DFT results

| crystal | space group | method | average distance between Co and its 9 nearest neighbours [Å] | average distance between Pd and its 9 nearest neighbours [Å] |
|---|---|---|---|---|
| monoclinic NiPdCo2Ge8 | C2, #5 | DFT (r2SCAN) | 2.483 | 2.592 |